Computed values

formula & symmetry & method & result \\
\hline
HfNb3Ga2C2 & P3m1 & r2SCAN & average Bader charge of Hf 1.61 e; average Bader charge of Nb 1.28 e; average Bader charge of Ga -0.78 e; average Bader charge of C -1.95 e \\
Ni6Cu5Sn & Cmmm & r2SCAN & average Bader charge of Ni -0.10 e; average Bader charge of Cu 0.01 e; average Bader charge of Sn 0.54 e \\
YPd2F8 & C2/m & r2SCAN & average Bader charge of Y 2.43 e; average Bader charge of Pd 1.43 e; average Bader charge of F -0.66 e \\
KAgMnCl4 & P2_1/m & r²SCAN+U+rVV10 & average Bader charge of K 0.88 e; average Bader charge of Ag 0.60 e; average Bader charge of Mn 1.39 e; average Bader charge of Cl -0.71 e \\
Sr4Pd & Pm-3m & r2SCAN & average Bader charge of Sr 0.62 e; average Bader charge of Pd -2.49 e \\
BaPdPtAu3 & P-6m2 & r2SCAN & average Bader charge of Ba 1.38 e; average Bader charge of Pd -0.15 e; average Bader charge of Pt -0.45 e; average Bader charge of Au -0.26 e \\
K3LaBi2Te6 & C2/m & r²SCAN+rVV10 & average Bader charge of K 0.79 e; average Bader charge of La 1.76 e; average Bader charge of Bi 0.91 e; average Bader charge of Te -0.99 e \\
RbPH2 & C2/c & r2SCAN & average Bader charge of Rb 0.81 e; average Bader charge of P 0.31 e; average Bader charge of H -0.56 e \\
LiZnAsO4 & R3 & r2SCAN & average Bader charge of Li 0.90 e; average Bader charge of Zn 1.38 e; average Bader charge of As 2.85 e; average Bader charge of O -1.28 e \\
Zr3Sb & I-4 & r2SCAN & average Bader charge of Zr 0.65 e; average Bader charge of Sb -1.94 e \\
Sn3(BF4)F5 & P2_1/c & r²SCAN+rVV10 & average Bader charge of Sn 1.64 e; average Bader charge of B 2.52 e; average Bader charge of F -0.83 e \\
La3Ni4Ge4 & Immm & r2SCAN & average Bader charge of La 1.53 e; average Bader charge of Ni -0.46 e; average Bader charge of Ge -0.69 e \\
AcCo2O6 & C2/m & r²SCAN+U & average Bader charge of Co 1.74 e; average Bader charge of Ac 2.43 e; average Bader charge of O -0.99 e \\
Y2Pt4CuP3 & P-4m2 & r2SCAN & average Bader charge of Y 1.84 e; average Bader charge of Pt -0.79 e; average Bader charge of Cu 0.13 e; average Bader charge of P -0.22 e \\
C18H15ClN2 & P-1 & r²SCAN+rVV10 & average Bader charge of C 0.11 e; average Bader charge of H 0.05 e; average Bader charge of N -1.28 e; average Bader charge of Cl -0.25 e \\
Y11Co4In9 & Cmmm & r2SCAN & average Bader charge of Y 1.46 e; average Bader charge of Co -1.32 e; average Bader charge of In -1.20 e \\
K2AcBiTe4 & P2/m & r²SCAN+rVV10 & average Bader charge of K 0.80 e; average Bader charge of Bi 0.91 e; average Bader charge of Ac 1.91 e; average Bader charge of Te -1.10 e \\
La2CoPtO6 & P21/c & r²SCAN+U & average Bader charge of La 2.16 e; average Bader charge of Co 1.42 e; average Bader charge of Pt 1.51 e; average Bader charge of O -1.21 e \\
CuZn & Pnma & r2SCAN & average Bader charge of Cu -0.15 e; average Bader charge of Zn 0.15 e \\
anti-bixbyite Mg3As2 & - & r2SCAN & average Bader charge of Mg 1.61 e; average Bader charge of As -2.42 e \\
Fe2NiAl & F-43m & r2SCAN & average Bader charge of Fe -0.32 e; average Bader charge of Ni -1.14 e; average Bader charge of Al 1.79 e \\
C14H11IN2S & P-1 & r²SCAN+rVV10 & average Bader charge of C 0.11 e; average Bader charge of H 0.07 e; average Bader charge of N -1.30 e; average Bader charge of S 0.14 e; average Bader charge of I 0.13 e \\
Cu3Au-type Pt3Sn & - & r2SCAN & average Bader charge of Pt -0.42 e; average Bader charge of Sn 1.25 e \\
Ca2NiAs2 & C2/m & r2SCAN & average Bader charge of Ca 1.41 e; average Bader charge of Ni -0.37 e; average Bader charge of As -1.23 e \\
MgZnNi4O8 & C2/m & r²SCAN+U & average Bader charge of Mg 1.76 e; average Bader charge of Zn 1.37 e; average Bader charge of Ni 1.42 e; average Bader charge of O -1.10 e \\
TiRuPtCu & Pmmm & r2SCAN & average Bader charge of Ti 1.54 e; average Bader charge of Ru -0.48 e; average Bader charge of Pt -1.09 e; average Bader charge of Cu 0.03 e \\
In2Se & P-3m1 & r²SCAN+rVV10 & average Bader charge of In 0.47 e; average Bader charge of Se -0.94 e \\
K4TlCe3Se8 & R-3m & r²SCAN+rVV10 & average Bader charge of K 0.80 e; average Bader charge of Tl 0.70 e; average Bader charge of Ce 1.85 e; average Bader charge of Se -1.18 e \\
LiCo2Cl6 & C2/c & r²SCAN+U+rVV10 & average Bader charge of Li 0.91 e; average Bader charge of Co 1.29 e; average Bader charge of Cl -0.58 e \\
MgIr3B & P-62m & r2SCAN & average Bader charge of Mg 1.65 e; average Bader charge of Ir -0.61 e; average Bader charge of B 0.18 e \\
Bi11Co2O20 & P1 & r²SCAN+U & average Bader charge of Bi 1.89 e; average Bader charge of Co 1.66 e; average Bader charge of O -1.21 e \\
Hf5Ge3B & P6_3/mcm & r2SCAN & average Bader charge of Hf 1.36 e; average Bader charge of Ge -1.68 e; average Bader charge of B -1.78 e \\